First-principles data

cubic W3FeV4 (Im-3m), shear strain of +5.4% between the [110] and [001] directions
functional: r2SCAN meta-GGA
electronic density of states near the Fermi level (within about 0.2 eV): 0.475 states/eV per atom
energy relative to the unstrained structure: 10.22 meV atom⁻¹
shear stress component: 4.720 GPa

trigonal GaCuSe2 (P3m1)
functional: MS2
electronic density of states near the Fermi level (within about 0.2 eV): 0.143 states/eV per atom

Ni2CuAl (I4/mmm), +1% biaxial strain in the (001) plane, other dimensions held
functional: rev-vdW-DF2
electronic density of states near the Fermi level (within about 0.2 eV): 0.325 states/eV per atom
mean magnitude of the group velocity on the Fermi surface: 6.845 10⁵ m/s
energy relative to the unstrained structure: 2.410 meV atom⁻¹
mean in-plane normal stress in the tension-positive convention: 3.441 GPa

TiAuAl (P-62m), on the lattice of TiIrAl
functional: MS-PBEl
electronic density of states near the Fermi level (within about 0.2 eV): 0.825 states/eV per atom

Ta2MoWC2 (P3m1)
functional: MS-B86bl
electronic density of states near the Fermi level (within about 0.2 eV): 0.365 states/eV per atom

LuPt2Si2 (I4/mmm), on the lattice of LuCr2Si2
functional: HSEsol
electronic density of states near the Fermi level (within about 0.2 eV): 0.326 states/eV per atom

δ′-NbN, under uniaxial strain of -0.75% in the [1-100] direction
functional: TPSS
electronic density of states near the Fermi level (within about 0.2 eV): 0.199 states/eV per atom
mean magnitude of the group velocity on the Fermi surface: 4.370 10⁵ m/s

rhombohedral Ga2InGe (R-3m)
functional: HSE06 hybrid DFT
electronic density of states near the Fermi level (within about 0.2 eV): 0.402 states/eV per atom
mean magnitude of the group velocity on the Fermi surface: 11.13 10⁵ m/s

tetragonal RbF2 (I4/mmm)
functional: MS1
electronic density of states near the Fermi level (within about 0.2 eV): 1.561 states/eV per atom
mean magnitude of the group velocity on the Fermi surface: 0.881 10⁵ m/s

tetragonal Mg2Sr2SiGe (P4mm), under uniaxial strain of -0.75% in the [110] direction
functional: WC
electronic density of states near the Fermi level (within about 0.2 eV): 0.101 states/eV per atom

tetragonal YLa2Mg (P4mm), biaxially strained by -0.8% in the (001) plane
functional: HSE06 hybrid DFT
electronic density of states near the Fermi level (within about 0.2 eV): 1.025 states/eV per atom
mean magnitude of the group velocity on the Fermi surface: 2.957 10⁵ m/s
energy relative to the unstrained structure: 0.673 meV atom⁻¹
mean in-plane normal stress in the tension-positive convention: -0.310 GPa

orthorhombic PtRh3Mo4 (Cmm2)
functional: r2SCAN+SOC
electronic density of states near the Fermi level (within about 0.2 eV): 0.607 states/eV per atom

tetragonal Zn4Ca (I4/mmm)
functional: WC
electronic density of states near the Fermi level (within about 0.2 eV): 0.493 states/eV per atom

hexagonal Al2NiPtTi2 (P-6m2)
functional: HISS
electronic density of states near the Fermi level (within about 0.2 eV): 0.505 states/eV per atom

orthorhombic Al4NiPt2Rh (Cmmm)
functional: HSE06 hybrid DFT
electronic density of states near the Fermi level (within about 0.2 eV): 0.309 states/eV per atom

V3Mo5 (Im-3m)
functional: LDA (VWN)
electronic density of states near the Fermi level (within about 0.2 eV): 0.552 states/eV per atom